Calculated properties

Formula; Theory; Remark; Adsorption energy from the free atom (negative if bound) [eV]
lone P adatom on the bare (001) facet of tetragonal W₂N (isotypic with β-Mo₂N); rev-vdW-DF2; "not checked against measurements; the surface is metastable, as it has a lower form"; -5.957